Computed values

Compound, Space group, System, Method, Binding energy of one added H atom [eV], Volume that one added H atom takes up [Å³], Change of the cell's net moment with one H atom added [μB]
CoLuSi3, #107, point defect H_i, r2SCAN, -0.75, 2.8, 0.00